HSE06 on r2SCAN geometries run on non-crystalline In-Ga oxide of metal composition In:Ga = 1:1, O atom (bonded to 2 In and 1 Ga; 3.10 Å from the defect) at an O vacancy holding one H (charge +1; as H on metal; the missing O was bonded to 1 In and 2 Ga; nearest metals Ga at 1.6 Å, In at 2.2 Å, Ga at 2.8 Å, In at 3.4 Å and Ga at 3.6 Å) (remark: such values missed their lab check; a learned potential made the glass; includes a lasting rearrangement of the glass) finished: ¹⁷O C_Q = 4.93 MHz
HSE06 on r2SCAN geometries run on a-InGaZnO (In:Ga:Zn = 1:4:1), O atom (bonded to 2 Ga and 1 Zn; 2.93 Å from the defect) at an O vacancy holding two H (charge 0; as two H on metals; the missing O was bonded to 3 Ga; nearest metals Ga at 2.1 Å, Ga at 2.3 Å, Ga at 2.9 Å, Zn at 3.0 Å and Ga at 3.2 Å) (remark: such values missed their lab check; a learned potential made the glass; includes a lasting rearrangement of the glass; the sign means little, as η is near 1) finished: ¹⁷O C_Q = 3.71 MHz
DFT (r2SCAN) run on non-crystalline In-Zn oxide of metal composition In:Zn = 1:5, O atom (bonded to 3 Zn; to 4 Zn without the defect; 2.31 Å from the defect) at an O vacancy holding one H (charge +1; as H on metal; the missing O was bonded to 4 Zn; nearest metals Zn at 1.9 Å, Zn at 2.0 Å, Zn at 2.2 Å, Zn at 2.3 Å and Zn at 2.7 Å) (remark: such values missed their lab check; a learned potential made the glass) finished: ¹⁷O C_Q = 3.64 MHz, EFG tensor asymmetry = 0.79
HSE06 on r2SCAN geometries run on amorphous In-Zn oxide (In:Zn = 1:3), O atom (bonded to 1 In and 3 Zn; 3.18 Å from the defect) at interstitial H (charge -1; as H on metal; nearest metals Zn at 1.7 Å, In at 1.9 Å, Zn at 2.2 Å, In at 2.5 Å and Zn at 2.9 Å) (remark: such values missed their lab check; a learned potential made the glass; usually not the lowest form at this charge) finished: ¹⁷O C_Q = 3.43 MHz
HSE06 on r2SCAN geometries run on non-crystalline In-Ga oxide of metal composition In:Ga = 1:5, O atom (bonded to 3 Ga at 1.83 to 2.02 Å), defect-free quenched configuration #6 (remark: such values missed their lab check; a learned potential made the glass) finished: ¹⁷O C_Q = 4.25 MHz
DFT (r2SCAN) run on a-InGaZnO (In:Ga:Zn = 3:2:1), O atom (bonded to 3 In and 1 Ga; 3.27 Å from the defect) at an O vacancy holding one H (charge -1; as H on metal; the missing O was bonded to 1 In, 2 Ga and 1 Zn; nearest metals Ga at 1.8 Å, In at 1.9 Å, Ga at 2.3 Å, Zn at 2.3 Å and Ga at 3.5 Å) (remark: such values missed their lab check; a learned potential made the glass; metals trap two of the electrons, and in HSE06 such forms are almost never as stable as charge +1) finished: ¹⁷O C_Q = 2.74 MHz, EFG tensor asymmetry = 0.36
DFT (r2SCAN) run on a-InGaZnO (In:Ga:Zn = 2:3:1), O atom (bonded to 1 In and 2 Ga at 1.85 to 2.18 Å), defect-free quenched configuration #5 (remark: such values missed their lab check; a learned potential made the glass) finished: ¹⁷O C_Q = 5.60 MHz, EFG tensor asymmetry = 0.53
DFT (r2SCAN) run on non-crystalline In-Zn oxide of metal composition In:Zn = 1:1, O atom (bonded to 3 In and 1 Zn at 2.00 to 2.31 Å), defect-free quenched configuration #6 (remark: such values missed their lab check; a learned potential made the glass; the sign means little, as η is near 1) finished: ¹⁷O C_Q = -2.90 MHz, EFG tensor asymmetry = 0.97
LAK on r2SCAN geometries run on a-InGaZnO (In:Ga:Zn = 3:1:1), O atom (bonded to 4 In; 3.21 Å from the defect) at an O vacancy (charge 0; the missing O was bonded to 4 In; nearest metals In at 1.9 Å, In at 2.3 Å, In at 2.6 Å, In at 2.6 Å and In at 2.8 Å) (remark: such values missed their lab check; a learned potential made the glass; it may ionize in a larger cell) finished: ¹⁷O C_Q = 2.87 MHz
DFT (r2SCAN) run on amorphous In-Zn oxide (In:Zn = 2:1), O atom (bonded to 1 In and 3 Zn at 1.92 to 2.14 Å), defect-free, quenched sample 6 (remark: such values missed their lab check; a learned potential made the glass) finished: ¹⁷O C_Q = 4.08 MHz, EFG tensor asymmetry = 0.85
HSE06 on r2SCAN geometries run on a-InGaZnO (In:Ga:Zn = 1:3:6), O atom (of a hydroxyl; neighbours Zn at 1.95 Å (which has 4 O), Zn at 2.02 Å (4 O), Zn at 2.30 Å (5 O); H at 0.974 Å; 0.97 Å from the defect) at interstitial H (charge -1; as a hydroxyl; nearest metals Zn at 2.6 Å, Zn at 2.6 Å, Zn at 2.6 Å, Ga at 2.7 Å and Zn at 2.7 Å) (remark: such values missed their lab check; a learned potential made the glass; metals trap two of the electrons, and in HSE06 such forms are almost never as stable as charge +1; includes a lasting rearrangement of the glass) finished: ¹⁷O C_Q = -5.17 MHz, EFG tensor asymmetry = 0.62
DFT (r2SCAN) run on a-InGaZnO (In:Ga:Zn = 5:1:6), O atom (bonded to 3 In and 1 Zn; 3.97 Å from the defect) at interstitial H (charge -1; as H on metal; nearest metals Zn at 1.6 Å, Zn at 1.7 Å, In at 3.1 Å, In at 3.4 Å and Zn at 3.4 Å) (remark: such values missed their lab check; a learned potential made the glass; usually not the lowest form at this charge; includes a lasting rearrangement of the glass) finished: ¹⁷O C_Q = 3.68 MHz, EFG tensor asymmetry = 0.60